According to r2SCAN, tetragonal YScSb (P4/nmm, no. 129) has a bulk modulus B of 73 GPa.
According to r2SCAN+rVV10, against HSE06's band edges, a chromium atom occupying a gallium lattice site (Cr_{Ga}) in cubic InGa7Sb8 (F-43m, no. 216) has a defect acceptor level above the valence band edge of 0.38 eV and a trap depth of the deepest defect level, relative to the nearest band edge of 0.23 eV.
At the r2SCAN level, CuPt-ordered InGaP2 (R3m, no. 160) shows a clamped-ion permittivity ε∞ computed with the r2SCAN functional of 9.70.
According to r2SCAN, Y2HgTl (Fm-3m) (remark: the magnetic order is undecided) has a maximum local magnetic moment of 0.16 μ_B, a magnetisation μ0M of 0.07 T, a magnitude of the spin polarization at the Fermi level of 29 % and an energy change from FM to the most stable non-FM ordering of 4 meV per magnetic atom.
At the r2SCAN level, Ti2Be2Ga (Cmmm) shows a shear modulus of 94 GPa and an elastic modulus of 228 GPa.
At the the study of adsorption in HSE06 (starting from r2SCAN's structures) level, a (100)-oriented surface of tetragonal Ca4As2S (I-42d, no. 122) (remark: at this coverage) shows a hybrid-DFT (HSE06) adsorption energy for *H of 0.81 eV.
At the r2SCAN level, orthorhombic Sr2La2CoFeO8 (Cmmm, no. 65) shows a density ρ of 6.32 g/cm^3, a decomposition energy ΔEd (compound minus competing phases) of 6 meV per atom and an E_coh of 5.90 eV per atom.
According to r2SCAN, a neutral vacancy on the nitrogen sublattice (V_{N}) in orthorhombic HfTi2N4 (Pnma, no. 62) has a vacancy-induced change in total magnetic moment of 0.00 μ_B.
At the r2SCAN+rVV10 level, SC16 GaAs shows a bulk modulus B of 71 GPa. In experiments on GaAs (phase not stated), the bulk modulus is 75.5 GPa (298 K, cubic, from single-crystal elastic constants).
At the r2SCAN+U level, AgCrF4 (P21/c) shows a formation energy from the elements of -2.43 eV per atom.
According to r2SCAN, trigonal HgTe (P3221, no. 154) has a clamped-ion permittivity ε∞ computed with the r2SCAN functional of 14.58. As measured, HgTe (zincblende, F-43m) has an electronic permittivity of 14.
At the r2SCAN level, NbVO5 (P4/nmm) shows a net spin moment of 0.00 μB/atom.
According to r2SCAN+rVV10, a neutral vacancy on the cadmium sublattice (V_{Cd}) in hexagonal CdTe (Cd-rich) has a formation energy of 2.73 eV.
At the r2SCAN level, triclinic Pd2Cu13 (P-1, no. 2) shows a cell volume per atom of 12.0 Å³/atom.
According to HSE06, rhombohedral CaZr(BO3)2 (R-3, no. 148) has a calculated minimum direct band gap of 6.29 eV.
According to r2SCAN+U, monoclinic Pb2MnTeO6 (C2/m, no. 12) has a maximum local magnetic moment of 4.21 μ_B, a magnetisation μ0M of 0.00 T and an energy change from FM to the most stable non-FM ordering of -27 meV per magnetic atom.
According to r2SCAN, a (11-24)-oriented surface of hexagonal SrLaAl (P63/mmc, no. 194) has an E_vac − EF of 2.74 eV.
According to r2SCAN+rVV10, a (110)-oriented surface of bcc V has a surface energy σ of 2.93 J m-2. Experiment gives V (bcc, Im-3m) a mean surface energy of 2.5 J/m².
According to r2SCAN with the RPA's correction, a neutral Pt vacancy in Pt5PbSi (P4/mmm) has a formation energy of a neutral Pt vacancy including the random phase approximation correction of 0.50 eV.
According to r2SCAN+U, a neutral vacancy on the oxygen sublattice (V_{O}) in spinel Ni2GeO4 (O-rich) has a formation energy of 4.36 eV.
At the r2SCAN level, SrBiZr7O16 (P1) shows a shear modulus of 76 GPa and an elastic modulus of 199 GPa.
According to r2SCAN, a neutral vacancy on the oxygen sublattice (V_{O}) in monoclinic Ba2PbGeO5 (P21, no. 4) (O-rich) has a formation energy of 3.81 eV.
At the r2SCAN level, a (110)-oriented surface of CsCl-type TiCo shows a r2SCAN molecular adsorption energy of CH4 of -0.13 eV.
According to r2SCAN, a (01-13)-oriented surface of trigonal LiGdZn2Ge2 (P-3m1, no. 164) has an E_vac − EF of 4.03 eV.